Computed values

Calculations on ZrO2:La,Nb (12.5 and 12.5 cat%, respectively) in the monoclinic P21/c phase (no applied stress, one SQS realization with cell contents Zr24La4Nb4O64) with DFT-LDA (remark: not checked against measurements) yield a calculated Eg (counting any defect levels) of 2.70 eV.
With r²SCAN, we obtain for the antiphase domain boundary on (110) in boron arsenide [F-43m] (translated parallel to the fault from the ideal position, stretched 3% perpendicular to it at constant stress, mechanical work included) (remark: not checked against measurements) a planar fault energy of 306 mJ/m².
Calculations on the aqueous cleavage of the In-O bond of In(OH)F(H2O)-OIn(OH)2(H2O) (a cluster model of In2O3) by H2O2 (keeping its O-O bond) (3 further explicit waters, etchant at 1 mol/L, a path on which the metal first binds the new group) with ωB97M-V/SMD//B3LYP-D4 (remark: this method missed its lab check; in ωB97M-V/SMD it lies below a neighboring minimum, so is no barrier from that side; includes the metal's uptake of water; the metal may hold too few waters; forms with a further bridge, which can be much lower, were left out) yield a ΔG of TS2 vs. separated reactants (H transfer, 25 °C) of -38.5 kJ/mol.
With ωB97M-V//ωB97X-D3(BJ), we obtain for the encounter complex in the gas-phase protolytic reaction of TiCl4 with HCOOH yielding Ti(HCOO)Cl3 and HCl (S = 0) (remark: not checked against measurements) a relative enthalpy at 298 K (vs. separated reactants) of -36.9 kJ/mol.
With PBE0-D3(BJ), we obtain for gaseous Cu(hfac)2(PH3) (hfac: hexafluoroacetylacetonato) a dipole moment of 2.28 D, a highest occupied molecular orbital eigenvalue, ε_HOMO of -7.91 eV, a calculated HOMO/LUMO gap, ΔEH-L of 4.71 eV, an E_ZPVE of 422.0 kJ/mol, a standard absolute molar entropy, 298 K of 816 J/(mol K) and a calculated harmonic wavenumber of the strongest IR absorption band of 1239 cm^-1.
Calculations on Pd adatom on free-standing 1L 1H-MoS2 with one V_Mo point defect (as adsorbed) with r2SCAN+rVV10 yield a Bader partial charge of palladium of 0.33 e, a site-projected moment of Pd (Hirshfeld scheme) of 0.00 Bohr magnetons, a net spin moment of 0 Bohr magnetons and a nearest-neighbour Pd–S distance of 2.29 Å.
Calculations on the reaction MoCl5 → MoCl4* + Cl* at a full inhibitor layer of aniline (bound by aniline + OH* → C6H6N* + H2O; 3.9 per nm²), less one molecule per cell, on a-Ta2O5 (4.7 OH/nm²) (in-plane cell area 1.27 nm²) with r2SCAN+rVV10 (remark: an unconfirmed saddle; one patch of a glass that a learned potential made; the slab has a lower form) yield a transition-state Bader charge of the reacting Ta atom of 3.00 e, a transition-state Bader charge of the reacting O atom of -1.22 e, a transition-state Bader charge of the reacting Mo atom of 1.93 e and a transition-state Bader charge of the reacting Cl atom of -0.65 e.
With PBE0-D3(BJ), we obtain for gaseous TaCl3(NMe2)2 a shortest Ta-Cl bond length (center to ligand) of 2.317 Å, a longest center-to-ligand Ta-Cl distance of 2.379 Å, a Ta-N bond distance, center to ligand of 1.929 Å, an IAO partial charge of the central Ta atom of 1.40 e and a q_Bader(Ta), central atom of 2.62 e.